1. Rh8B [Cmcm, no. 63]: r2SCAN formation enthalpy -0.1 eV per atom